compound  case  functional  remark  result
a-InGaZnO4 cooled at a rate of 270 × 10¹² K/s  O atom (bonded to 3 In and 1 Ga; 2.80 Å from the defect) at an O vacancy (charge +2; the missing O was bonded to 1 In, 1 Ga and 1 Zn; nearest metals Zn at 2.1 Å, In at 2.5 Å, Ga at 3.0 Å, Ga at 3.1 Å and Ga at 3.5 Å)  r2SCAN  such values missed their lab check; a learned potential made the glass; the sign means little, as η is near 1  ¹⁷O quadrupole coupling constant (C_Q) -1.69 MHz; η (EFG) 0.97
a-In–Ga–Zn–O with cation ratio In:Ga:Zn = 2:2:1  Zn atom (bonded to 5 O; 3.65 Å from the defect) at interstitial H (charge +1; as a hydroxyl; nearest metals Ga at 2.4 Å, Ga at 2.4 Å, In at 2.9 Å, In at 3.1 Å and Ga at 3.1 Å)  HSE06 on r2SCAN geometries  such values missed their lab check; a learned potential made the glass  nuclear quadrupole coupling constant C_Q of ⁶⁷Zn 22.0 MHz
bare Ir(111) surface  ordered monolayer of the thiol C4H10S (R-SH → RS* + ½ H2, R = butyl), areal density 3.93 nm⁻², 1-molecule supercell  BEEF-vdW on rev-vdW-DF2 geometries  this kind of calculation missed its lab check; such changes were mostly too negative  work function difference (coated minus uncoated) -1.83 eV
silicon (Si)  Ge–Cl defect pair (Ge_Si–Cl_i), charge +1, C1 symmetry, local vibrational mode: the only one, an asymmetric Si-Cl-Si stretch  RPBE at r2SCAN's lattice  may depend on the cell's size and k-points  mode frequency (harmonic) 524 cm-1
cleavage of chlorine from surface-bound CH3Cl, with CH3 and Cl both staying adsorbed, on NiSi2(111) terminated by silicon  -  optB88-vdW//rev-vdW-DF2  not checked against measurements  ΔE_rxn (species adsorbed separately) -2.15 eV
surface-fluorinated monoclinic HfO2(-111) (F coverage: 18.3 atoms/nm²)  reaction Hf* + 4 F* + 4 CH3OH(g) → Hf vacancy + Hf(OCH3)4(g) + 4 HF(g) at a top Hf atom (originally bonded to already come out onto the surface, 6.3 Å from its site, and has 6 F), rebuilt surface, 1.31 nm² simulation cell  rev-vdW-DF2//r2SCAN+rVV10  r2SCAN+rVV10 missed its lab check on which materials etch; the surface has many rebuilt forms, and lower ones may exist; the surface is metastable, as it has a lower form  overall reaction energy per removed atom 4.02 eV
amorphous HfO2 with 6.7×10¹⁴ OH/cm²  reaction O-[C4H12NSi]* + Hf(NEtMe)4 → O-Hf(NEtMe)3* + [C4H12NSi]NEtMe (Hf(NEtMe)4 = tetrakis(ethylmethylamido)hafnium) at a full inhibitor layer of bis(dimethylamino)dimethylsilane (bound by SiMe2(NMe2)2 + H* → SiC4H12N* + C2H7N; 1.7 per nm²), less one molecule per cell,, surface cell area 1.19 nm²  HSE06-D3(BJ)//r2SCAN+rVV10  not checked against measurements; crowded by its periodic images; from a constrained structure, not a true saddle; one patch of a glass that a learned potential made  activation energy from the adsorbed state 1.45 eV
Mg solute atom in the Σ7 (321)/[-111] symmetric tilt GB in face-centred cubic Cu  substitutional at the most compressed Cu site, one solute per 0.96 nm²  r2SCAN  this method missed its lab check  solute segregation energy, referenced to a substitutional site in bulk Cu (negative values favour segregation) 0.20 eV